DFT results

HSE06 + transition-state theory with a kT/h prefactor run on Si dangling bond (backed by one Ge, one O and one Si) near the interface of HfO2/SiO2 on Si0.75Ge0.25(001) strained to Si, 0.6 Å into the Si0.75Ge0.25 from interface 1, the upper (001) face of Si0.75Ge0.25 against SiO2, total charge -1, reaction: Si-H + H in a bond of the channel → bare Si + H2 (remark: one path at one site in one model; the bonds that change differ from those named; an end point may not be fully relaxed; more than one step, with one saddle converged; this method missed its lab check) finished: log10 k_r (s⁻¹, ZPE-corrected, T = 125 °C) = -1.7, log10 k_r (s⁻¹, ZPE-corrected, T = 400 °C) = 4.5
PBE0-D3(BJ)//ωB97X-D3(BJ) run on gas-phase dissociative ionization e⁻ + WO2(OiPr)2 → WO(OiPr)2⁺ + O + 2 e⁻ (remark: not checked against measurements) finished: minimum energy thermochemically required for the reaction at 0 K = 13.76 eV
rev-vdW-DF2 run on decomposition of adsorbed Mo(N(CH3)2)4 to adsorbed Mo(CH3NCH2)(N(CH3)2)3 and adsorbed H on molybdenum (110) precovered with 24.0 boron atoms per square nanometer, 1.75 nm² cell (remark: this method missed its lab check on clean surfaces' barriers; the search may have missed a lower arrangement of the layer; the clean surface's value is doubtful; the clean surface's cell may differ in width) finished: coverage-induced shift of the transition-state energy from its clean-surface value, both relative to the gas phase = 0.13 eV
r2SCAN + defect scattering theory run on MoSi2 in I4/mmm, Ta on Mo's site (remark: not checked against measurements; only the initial slope, as a whole at.% may add far less; may not be converged with the cell's size) finished: direction-averaged residual resistivity per atomic percent in the dilute limit = 27.3 μΩ cm per at.%, dilute-limit defect resistivity per at.% for current along a = 35.7 μΩ cm per at.%, residual resistivity increase per at.% of defects along [001], dilute limit = 10.4 μΩ cm per at.%
RPBE//rev-vdW-DF2 run on C2H5 adsorbed on Al/Co-terminated CoAl(110), 0.91 nm² cell (remark: not checked against measurements; a forced packing, past saturation) finished: average formation energy per adsorbed species at 9.9 per square nanometre, relative to CH4 and H2 in the gas phase = 3.20 eV, average formation energy per adsorbed species at 11.0 per square nanometre, relative to CH4 and H2 in the gas phase = 3.62 eV
PBEsol on HSE06 geometries run on MgO, H_i-H_i, charge +1, spin 1/2, about D2h symmetry, nucleus: O with 6 Mg at 2.07 to 2.16 Å, 3.07 Å from the atom with the most spin, mean of 4 alike (remark: this charge is never the stable one) finished: ¹⁷O Fermi contact term = -14.3 MHz, axial component of the ¹⁷O hyperfine tensor, (A∥ − A_iso)/2 = -2.64 MHz, e²qQ/h for ¹⁷O = -0.23 MHz, spin density integrated over the atom's Voronoi cell = 0.017 electrons
PBE0-D3(BJ)/SMD//B3LYP-D4 run on the aqueous cleavage of the Si-Si bond of Si(SiH3)2(OH)-SiH3 (a cluster model of silicon) by water, 2 further explicit waters, in pure water, direct path with no adduct (remark: this method missed its lab check) finished: ΔG(separated reactants → reactant complex) at 25 °C = 9.6 kJ/mol, transition-state free energy relative to infinitely separated reactants at 25 °C (Si–O bond forms as Si–Si bond breaks, with 4 H transfers) = 118.6 kJ/mol, G(product complex) − G(separated reactants) at 25 °C = -52.6 kJ/mol
r2SCAN+rVV10 run on α-cristobalite SiO2(101) with 4.9 F per nm², etch step (*O)3SiF + CF3(g) → (*O)2SiF• + *OCF3 (CF3• breaking the Si-O back bond, from the O side), 1.63 nm² cell (remark: not checked against measurements) finished: adsorption energy before reaction (negative if bound) = -0.23 eV, lowest reaction energy found among the sites, separated reactants to product = 1.54 eV
r2SCAN-D4//ωB97X-D3(BJ) run on the gas-phase dissociative electron attachment e⁻ + PGMEA → CH3OCH2CH(O)CH3⁻ + CH3CO, parent molecule: 1-methoxy-2-propyl acetate (remark: not checked against measurements) finished: minimum energy thermochemically required for the reaction at 0 K = 2.17 eV
r2SCAN + Boltzmann transport with electron-phonon scattering run on RhBe in Pm-3m (remark: this method missed its lab check) finished: phonon contribution to the electrical resistivity at 295 K = 6.00 μΩ cm, carrier mean free path of the electrons at 295 K, as the ρλ product over the electron-phonon resistivity = 9.13 nm
optB88-vdW//r2SCAN+rVV10 run on hydroxylated monoclinic ZrO2(-111), with 4.5 bridging OH per nm², reaction O-H* + HfCp(OMe)3 → O-Hf(OMe)3* + CpH (HfCp(OMe)3 = (cyclopentadienyl)trimethoxohafnium), 1.33 nm² cell (remark: r2SCAN+rVV10 missed its lab check on barriers) finished: apparent barrier (transition state vs. separated reactants) = -2.58 eV
B3LYP-D4/C-PCM run on transition state 1 in the aqueous-phase Si–O scission of the SiO2 model cluster Si(OH)2F-OSiH3 by H3PO4, 3 further explicit waters, etchant at 1 mol/L, associative path; at this point: Si-O forms finished: d(Si–O) for the bond to the leaving group = 1.617 Å, imag. freq. (abs. value) = 143 cm^-1, internuclear distance of the nascent Si–O bond = 2.305 Å, angle of the bond being formed to the leaving-group bond = 81 degrees
r2SCAN+rVV10 run on clean (0001) facet of Ru, reaction C5HF6O2* + H2O → Hhfac + OH* at a full inhibitor layer of hexafluoroacetylacetone (enol) (bound by Hhfac → C5HO2F6* + ½ H2; 2.5 per nm²), 1.57 nm² cell (remark: this method missed its lab check on layers' densities and losses; includes a rearrangement of the surface) finished: ΔE‡ (from the adsorbed state) = 0.59 eV
PBE0-D3(BJ)//ωB97X-D3(BJ) run on gaseous NMe2, name: dimethylaminyl radical (remark: not checked against measurements) finished: ionization energy without geometry relaxation = 9.43 eV, vertical electron affinity EA_v = 0.18 eV, vertical detachment energy of the anion = 0.44 eV
harmonic transition-state theory on rev-vdW-DF2 run on CH2CCHC(a) → CH2C(a) + CHC(a) on the iridium (111) surface (remark: this method missed its lab check on barriers) finished: lg(k_fwd/s⁻¹) at 200 °C = -1.1, lg(k_fwd/s⁻¹) at 300 °C = 1.6, lg(k_fwd/s⁻¹) at 400 °C = 3.4, common logarithm of the rate constant of the back reaction in s⁻¹ per site, at 300 °C and unit coverages = 2.9
RPBE//r2SCAN+rVV10 run on bare amorphous InGaZnO4 surface, etch step CCl4(g) → CCl3 (on 1 Ga and 1 O) + Cl (on 2 Zn) (CCl4 breaking its C-Cl bond), 1.16 nm² cell (remark: not checked against measurements; one patch of a glass that a learned potential made) finished: adsorption energy before reaction (negative if bound) = 0.16 eV, energy change from the separated reactants to the product = -1.65 eV
hybrid DFT (HSE06) run on 4H-SiC in P63mc, V_C-As_Si, 4H polytype, charge +2, spin 1/2, on the hexagonal site of C and the hexagonal site of Si, about C3v symmetry, nucleus: Si with 3 C at 1.84 to 1.85 Å, 3.18 Å from the atom with the most spin, mean of 3 alike (remark: the isotropic part lacks core polarization) finished: ²⁹Si A-tensor principal component of least magnitude = -33.8 MHz, ²⁹Si A-tensor principal component of second-largest magnitude = -35.3 MHz, ²⁹Si principal hyperfine coupling constant of largest magnitude = -71.1 MHz
a collision-limit estimate on ωB97M-V//PBE0-D3(BJ) run on the gas-phase reaction Sr(NEt2)2 → Sr(NEt2) + NEt2 (remark: not checked against measurements) finished: log10 k_∞ (s⁻¹), upper bound, 200 °C = -11.0, log10 k_∞ (s⁻¹), upper bound, 300 °C = -5.8, log10 k_∞ (s⁻¹), upper bound, 400 °C = -2.1
PBE0-D3(BJ)//ωB97X-D3(BJ) run on gas-phase negative ion formation via e⁻ + XeF3 → XeF2 + F⁻ (remark: not checked against measurements) finished: minimum energy thermochemically required for the reaction at 0 K = -2.93 eV
r2SCAN+rVV10 run on hydroxylated monoclinic HfO2(-111), with 2.3 terminal OH and 2.3 bridging OH per nm², Cl atom (bonded to Mo; one of 2 alike) of intact adsorbed MoOCl4, coverage 0.76 per nm² (remark: partly dissociated, with a bond stretched by over 18%; a bond of the surface opens) finished: r(Cl-Mo) = 2.30 Å, Δz above the uppermost heavy atom of the adsorbate-free surface = 3.3 Å
hybrid DFT (HSE06) run on zincblende Ge0.5Si0.5, Cu_Si center (remark: a lower state may be missing; this method missed its lab check on levels) finished: no-phonon line energy for electron trapping by the defect in charge state 0 = 0.76 eV, lattice relaxation energy for electron capture by the 0 charge state = 0.15 eV, avg. phonon energy (e⁻ capture at q = 0) = 29 meV, lower bound on the HR factor for electron capture at charge 0 = 5.3, classical nonradiative multiphonon (NMP) barrier for electron capture in charge state 0 = 0.59 eV, peak emission energy E_em for electron capture at charge 0 (if radiative) = 0.61 eV
HSE06-D3(BJ)//r2SCAN+rVV10 run on pristine bixbyite In2O3(111) surface, reaction In* + 3 HCl(g) + en(g) → In vacancy holding 3 H + InCl3(en)(g) (en = ethylenediamine) at a top In atom (originally bonded to 5 O), 1.78 nm² cell (remark: not checked against measurements; the last uptake includes an O atom's return to its site) finished: net reaction energy per atom removed = -3.25 eV
DFT (PBEsol) run on in-plane diffusion of the Al self-interstitial at the Σ5 (310)[001] symmetric tilt GB of CsCl-type NiAl (remark: not checked against measurements; the defect's lowest form includes an antisite, and might come apart) finished: ΔE_seg (reference: same defect in bulk NiAl, negative = segregation favored) = -4.41 eV
DFT (PBEsol) run on aluminum-doped tetragonal Hf0.5Zr0.5O2 (space group P42/nmc) with Al on 12.5% of its cation sites and compensating vacancies on 3.12% of its O sites, clamped to the polar phase's (001) plane at -2% biaxial strain, in its own lowest orientation, one quasi-random Hf14Zr14Al4O62 cell (remark: not checked against measurements; the tetragonal cell is distorted, and is tetragonal only on average) finished: shortest pseudocubic lattice parameter = 4.895 Å, intermediate edge length of the pseudocubic cell = 5.113 Å, longest pseudocubic lattice constant = 5.162 Å